Computed values

CsUTaO6 (Pnma), temperature: 300; Boltzmann equation in r²SCAN; Tr(κ_L)/3 (r2SCAN, T = 300 K): 1.36 W m⁻¹ K⁻¹; lowest directional κ_L at 300 K (r2SCAN, phonon BTE): 1.32 W m⁻¹ K⁻¹; ratio of κ_L in the most conductive direction to that in the least conductive at 300 K (Boltzmann transport, r²SCAN): 1.06; mode-averaged phonon linewidth normalized by frequency at 300 K with the r2SCAN meta-GGA: 4.2 %; off-diagonal fraction κ_OD/κ_L at 300 K (BTE, r2SCAN): 36 %
K2PdF4 (C2/m); r²SCAN; magnetic moment per atom: 0.00 μB/atom
TeO3 (R-3c); r²SCAN+rVV10; volumetric mass density: 6.42 g/cc; energy above the convex hull of competing phases: -75 meV per atom; atomization energy per atom: 3.78 eV/atom; vs measured: density = 5.07 g/cm³
triclinic ordered Ba₀.₅Sr₀.₅TeO₃ (P1); r²SCAN; clamped-ion permittivity ε_∞ computed with the r2SCAN functional: 3.46
orthorhombic PrOsC₂ (Amm2); PBEsol, at 300 K with vibrations; PBEsol volume at 300 K including vibrational effects: 14.86 Å³ per atom
monoclinic RbAs (P2₁/c); r²SCAN; magnetic moment per atom: 0.00 μB/atom
cubic LiMg₂Ag (Fm3̄m); PBEsol; square-wire resistivity ρ (w = 8 nm, T = 300 K): 15.7 μΩ cm
cubic PtCdSn (F4̄3m); PBE; magnetic moment per atom: 0.00 μB/atom
hexagonal NaReP₂ (P6₃/mmc); r²SCAN+rVV10; calculated Kane energy at the minimum direct band gap: 2.31 eV
monoclinic SrSc₂Te₄ (P2/m); r²SCAN+rVV10, averaged at 300 K; mean hole effective mass m_h*: 0.33 m₀
Co2UO6 (P-31m), temperature: 300; Boltzmann equation in r²SCAN; Tr(κ_L)/3 (r2SCAN, T = 300 K): 24.9 W m⁻¹ K⁻¹
monoclinic GeH₂·NH₃·H₂O (P2₁); HSE06; calculated band gap E_g: 3.78 eV
Zr11TiO24 (P1); r²SCAN; ε_∞: 5.12; frequency of the lowest-lying optic mode at the zone centre: 68 cm-1; highest zone-centre vibrational frequency including the LO shift: 801 cm-1; mean polar phonon frequency: 199 cm-1
GaAl (C2/m); r²SCAN; formation enthalpy: 0.08 eV/atom
TiVN2 (P63/mmc); r²SCAN; maximum atomic magnetic moment μ_max: 0.84 μB; net magnetization: 0.00 T; absolute DOS spin polarization at E_F: 0.0 %; lowest energy among non-FM spin configurations, referenced to FM: -31.5 meV per magnetic atom
Sm2O2(SO4) (C2/c); r²SCAN; volumetric mass density: 6.33 g/cc; energy above the convex hull of competing phases: -98 meV per atom; vs measured: density = 6.45 g/cm³ (X-ray density)
cubic K₂PaSbO₆ (Fm3̄m); r²SCAN+rVV10; magnetic moment per atom: 0.00 μB/atom
orthorhombic barium chlorite (Ba(ClO₂)₂) (Imm2); r²SCAN; atomic volume: 18.6 Å³ per atom
tetragonal thorium germanate (ThGeO₄) (I4₁/amd); an independent-particle absorption spectrum (r²SCAN, shifted to HSE06's gap); optical absorption coefficient α at 589 nm: 0.00 per μm; birefringence at a wavelength of 589 nm: 0.061; calculated offset of the absorption edge above E_g: 0.28 eV
hexagonal TaMoAs₂ (P6̄m2); r²SCAN; volumetric mass density: 10.58 g/cc; energy above the convex hull of competing phases: 66 meV per atom; atomization energy per atom: 5.24 eV/atom; N(E_F): 0.54 per eV per atom
orthorhombic cesium tungstate (Cs₂WO₄) (Pnma); r²SCAN; atomic volume: 23.5 Å³ per atom
CaAlB4 (Cmmm); r²SCAN, for the best-conducting or the mean polarisation (remark: above a zero of ε1 at 2.27 eV that is too damped to count); ħω_p of the lowest plasmon (most conductive polarisation or polarisation average): 18.70 eV
NaZr2N3 (Immm); PBEsol; volumetric mass density: 5.67 g/cc
orthorhombic Ag₂CuSbS₄ (Pmn2₁), temperature: 300; Boltzmann equation in PET-MAD, on a structure that the potential relaxed and DFT didn't; directionally averaged lattice contribution to the thermal conductivity at 300 K (MLFF + BTE): 0.66 W m⁻¹ K⁻¹; mean phonon thermal conductivity κ_ph at 300 K for isotopically pure material (Boltzmann transport, machine-learned force field): 0.66 W m⁻¹ K⁻¹; mean relative phonon linewidth at 300 K (BTE, machine-learning potential): 6.6 %; relative coherence contribution to the lattice thermal conductivity at 300 K (BTE, machine-learned potential): 20 %; four-phonon scattering rate normalized to the total rate for heat-carrying phonons at 300 K (BTE with MLP force constants): 25 %; phonon mean-free-path at a normalised accumulated thermal conductivity of 0.5 at 300 K (Peierls–Boltzmann equation, ML interatomic potential): 16.1 nm